First-principles data

- hydroxylated rutile SnO2(110), with 4.7 terminal OH and 4.7 bridging OH per nm², after replacing 7.0 OH per nm² by Cl, reaction OH(surface) + 1/2 Cl2(g) → Cl(surface) + 1/2 O2(g) + 1/2 H2(g), 1.29 nm² cell: HSE06//r²SCAN+rVV10 (remark: not checked against measurements; sensitive to the slab's thickness) mean energy change of the reaction on going from zero to this coverage 1.52 eV
- the reaction Ir(acac)(CO)2(g) + 3/2 O2(g) → Ir(s) + 7 CO(g) + 7/2 H2(g), acac: acetylacetonate: optB88-vdW//rev-vdW-DF2 (remark: this method missed its lab check, putting depositions too far uphill) ΔE_rxn (electronic) 1.95 eV, reaction free energy at 200 °C with each gas at 1 bar -4.57 eV, reaction free energy at 300 °C with each gas at 1 bar -5.70 eV, reaction free energy at 400 °C with each gas at 1 bar -6.84 eV
- gas-phase reaction Ir(SiH3)(CO)2⁻ → Ir(SiH3)(CO)⁻ + CO: ωB97M-V//ωB97X-D3(BJ) (remark: not checked against measurements; includes a large, rough spin-orbit shift) D(0 K) 1.59 eV
- Ru(0001) (clean surface), reaction MoCl5 → MoCl5* (between the inhibitors) at a full inhibitor layer of butanal (bound by butanal → C4H7O* + ½ H2; 3.8 per nm²), 1.57 nm² cell, gas at 10 Pa: transition-state theory on r²SCAN+rVV10 (remark: not checked against measurements; from a constrained structure, not a true saddle; the adsorbed precursor is ionized, so this holds only at about one per cell; the top may be a constrained point on the way into the layer; with estimated vibrations) log10 of the forward prefactor in s⁻¹ at 400 °C, with the adsorbed state as the initial state 12.2, log k (base 10, k in s⁻¹) for the surface reaction from the adsorbed state at 400 °C 11.5
- the gas-phase abstraction TaBr5 + SiCl3 → TaBr4 + SiBrCl3: PBE0-D3(BJ)//ωB97X-D3(BJ) (remark: the same calculation in ωB97M-V missed its lab check on transition metals' reaction enthalpies; strong spin-orbit coupling is left out) heat of reaction ΔH at 298 K -103.5 kJ/mol
- aqueous oxidation of the Si-C bond of Si(OH)3-CH2SiH3 (a cluster model of SiC or SiCO) by HO2⁻, 3 further explicit waters, etchant at 1 mol/L, multistep oxidation: ωB97M-V/SMD//B3LYP-D4 (remark: this method missed its lab check; probably too high, as this functional overestimates saddles with a long O-O bond) Gibbs energy of the second transition state relative to the separated reactants (C-O forms, Si-C breaks, O-O breaks and H transfer, 25 °C) 114.7 kJ/mol
- first intermediate in the aqueous cleavage of the Si-O bond of SiF2-O in the ring SiF2O(SiH2O)4 (a cluster model of SiO2) by F⁻, 3 further explicit waters, etchant at 1 mol/L, associative path; at this point: adduct: ωB97M-V/SMD//B3LYP-D4 Wiberg bond order between the central Si and the leaving O 0.68, IAO partial charge of the central Si 1.99 e, leaving O atom charge (IAO) -1.01 e
- gaseous MgMe⁺, singlet, cation of: methylmagnesium: ωB97X-D3(BJ) Mg–C distance 2.049 angstrom
- Pt_3 cluster on the clean TaC(100) surface, lowest form found, unreacted with the surface: r²SCAN+rVV10 (remark: this method missed its lab check) energy gain per atom on clustering of isolated adatoms (positive if clustering is favourable) 0.47 eV, single-atom removal energy, referenced to an isolated adatom on the surface 0.70 eV, formation energy per metal atom (reference: bulk metal) 0.57 eV, per-atom atomization energy of the supported cluster, to free atoms and the bare surface 5.54 eV
- amorphous 1:1:4 indium-gallium-zinc oxide, Zn atom (neighbours O at 1.88, 2.01 and 2.02 Å; H at 1.63 Å; nearest metal Zn at 2.72 Å; 1.63 Å from the defect) at an O vacancy holding one H (charge -1; as H on metal; the missing O was bonded to 1 Ga and 2 Zn; nearest metals Zn at 1.6 Å, Zn at 1.7 Å, Zn at 2.1 Å, Zn at 2.2 Å and Zn at 3.3 Å): HSE06 on r²SCAN geometries (remark: such values missed their lab check; a learned potential made the glass; it may ionize in a larger cell; metals trap two of the electrons, and in HSE06 such forms are almost never as stable as charge +1; includes a lasting rearrangement of the glass) ⁶⁷Zn NMR quadrupolar coupling parameter C_Q 18.5 MHz, electric field gradient asymmetry parameter 0.80
- zinc-blende ZnS(110), with one H2S for each top Zn, a third of them split into SH and H, surface S atom (bonded to 2 H and Zn; donating 2 H bonds to S; 0.1 Å below the surface's top heavy atom; one of 4 alike): r²SCAN ΔSCF on r²SCAN+rVV10 geometries (remark: its lab check passed, but had no case like this; the surface is metastable, as it has a lower form) S 2p3/2 binding energy (referenced to the vacuum level, calibrated to one measured line) 168.48 eV, S 2p3/2 core-level shift with respect to the substrate line 2.11 eV, initial-state contribution to the substrate-referenced sulfur 2p3/2 binding-energy shift 1.22 eV, final-state contribution to the S 2p3/2 core-level shift relative to the substrate peak 0.89 eV
- freestanding AlN thin film with (0001) orientation and 6 cation layers derived from the wurtzite structure (P63mc), 2×2 cell, with 3 × (OH⁻ added on the positive face and H⁺ added on the negative face) per 33 Å² cell: r²SCAN+rVV10 (remark: the same calculation in HSE06 missed its lab check; sensitive to the arrangement of H; the k-mesh can miss a band edge) IP (bulk VBM, P⁺ surface) 5.87 eV, ionisation potential from the bulk valence band maximum at the negatively polarised face 4.26 eV